Calculated properties

Task: estimate the r²SCAN-D4//ωB97X-D3(BJ) result for the protolytic elimination of HCl from ZrCl$_4$ + HI to form ZrCl$_3$I in the gas phase (remark: the same calculation in ωB97M-V missed its lab check on transition metals' reaction enthalpies).
Answer: reaction enthalpy at 298 K 14.9 kJ/mol

Task: estimate the HSE06 on r²SCAN+rVV10 geometries result for w-AlN with 6.25% Si and 2.08% compensating vacancies on the cation sublattice ((0001) film, in-plane biaxial strain 0%, a single quasi-random Al$_{44}$Si$_3$N$_{48}$ configuration) (remark: this method missed its lab check).
Answer: calculated band gap (counting any defect levels) 4.02 eV

Q: What does optB88-vdW//rev-vdW-DF2 give for the reaction cyclo[CCH(O)CHCHCHCH]* → cyclo[CCH(O)CCHCHCH]* + H* on Mo(111) (remark: not checked against measurements)?
A: The reaction energy (each species adsorbed separately) is -0.15 eV.

Task: estimate the HSE06 result for the F–H complex ($\mathrm{F_{O}}$–$\mathrm{H_{i}}$) in alpha-quartz SiO$_2$ (charge +1, spin 1/2, about C1 symmetry, nucleus: O with 2 Si at 1.57 to 1.62 Å, 2.25 Å from the atom with the most spin) (remark: this charge is never the stable one).
Answer: principal ¹⁷O hyperfine value (smallest in size) -36.5 MHz, principal ¹⁷O hyperfine value (middle in size) -36.8 MHz, principal ¹⁷O hyperfine value (largest in size) -65.9 MHz and core-polarization part of the isotropic ¹⁷O hyperfine coupling 7.02 MHz

Task: estimate the HSE06 (relaxed in HSE06) result for interstitial H in non-crystalline In-Ga oxide of metal ratio In:Ga = 1:2 (remark: a learned potential made the glass; not checked against measurements; the RPA puts such levels lower in energy; some of its traps are shallow in r2SCAN, and may ionise in a larger cell).
Answer: standard deviation over sites of the transition level (+1/-1) 0.22 eV and standard deviation over sites of the transition level (+1/-1, after any downhill hop at each charge) 0.22 eV

Q: What does r²SCAN+rVV10//rev-vdW-DF2 give for SiH$_2$Cl$_2$* dissociation to SiHCl$_2$* and H* on the Co/Si-terminated CoSi(100) surface at a preadsorbed Co coverage of 20.5 nm⁻² (surface cell area 1.17 nm²) (remark: the same calculation in rev-vdW-DF2 missed its lab check on clean surfaces' barriers; the energy of spin polarization is rev-vdW-DF2's; the saddle is mainly another motion than the bond's breaking; the slab's lower magnetic state isn't used; further bonds break past the saddle)?
A: The energy of the transition state relative to the gas-phase reactant is -0.81 eV.

Q: What does r²SCAN-D4//ωB97X-D3(BJ) give for gaseous PbBr⁻ (triplet, anion of: lead monobromide) (remark: the singlet is spin-contaminated, so the true gap is probably about twice this)?
A: The electronic energy of the singlet relative to the triplet is 0.22 eV.

Q: What does r²SCAN+rVV10 give for Zr(NMe2)4 adsorbed on fluorinated wurtzite ZnO(10-10), with 11.9 F per nm² (coverage 0.50 per nm², intact) (remark: the surface is metastable, as it has a lower form; a bond of the surface opens)?
A: The deformation energy of the surface is 2.01 eV, the deformation energy of the adsorbate is 1.35 eV, the interaction energy of the deformed adsorbate and surface is -6.40 eV and the nonlocal dispersion term of the adsorption energy is -0.80 eV.

Q: What does rev-vdW-DF2 give for an ordered monolayer of the carboxylic acid C12H24O2 (R-COOH → RCOO* + ½ H2, R = undecyl) on clean Ru(0001) (remark: not checked against measurements; a small difference, which magnifies errors)?
A: The reaction energy per added molecule (on going from 3.97 to 4.54 per nm², negative if favourable) is -3.1 eV and the reaction energy per added molecule (on going from 4.54 to 5.29 per nm², negative if favourable) is -1.3 eV.

Task: estimate the transition-state theory on ωB97M(2)//PBE0-D3(BJ) result for the gas-phase reaction Cu(dmap) + H2O → Cu(OH) + Hdmap (dmap: 1-dimethylamino-2-propoxo) (remark: not checked against measurements; the saddle lies below the separated products; the reactants first form a complex; the barrier from the reactants' complex may be much higher).
Answer: log10 of the rate per molecule in s⁻¹ under 100 Pa of the co-reactant (200 °C) 1.6, log10 of the rate per molecule in s⁻¹ under 100 Pa of the co-reactant (300 °C) 2.6 and log10 of the rate per molecule in s⁻¹ under 100 Pa of the co-reactant (400 °C) 3.4

Q: What does CCSD(T)//ωB97X-D3(BJ) give for gaseous SeH(vinyl) (name: hydrido(vinyl)selenium) (remark: not checked against measurements; the ion is at best metastable)?
A: The adiabatic electron affinity is -0.78 eV and the anion vertical detachment energy is 0.94 eV.

Q: What does rev-vdW-DF2 give for an ordered monolayer of the sulfonic acid C8H18O3S (R-SO3H → RSO3* + H*, R = octyl, H* on a surface anion) on bare monoclinic ZrO2(-111) (4.51 molecules per nm², 2 per cell) (remark: this kind of calculation missed its lab check)?
A: The monolayer thickness (from the uncoated surface's top atom to the molecules', not counting H) is 10.6 Å.